Calculated properties

At the PBEsol level, the Ag/Si(110) contact with its 3-plane ZnS interlayer capped by P on the Ag side shows a log10 of the density of mid-gap states of 13.09 per eV and cm² and a work of separation of 1.01 J/m².
According to PBEsol, La on 2-plane AlP on GaP(110) has a log10 of the density of mid-gap states of 13.49 per eV and cm² and a work of separation of 2.34 J/m².
According to PBEsol, Au on 1-plane MgSe on InP(110) has a log10 of the density of mid-gap states of 13.66 per eV and cm², a work of separation of 1.22 J/m² and a pinning slope S of 0.34.
At the PBEsol level, the Pd contact to GaP(110) with 2 monolayers of interfacial AlP shows a log10 of the density of mid-gap states of 13.67 per eV and cm² and a work of separation of 2.13 J/m².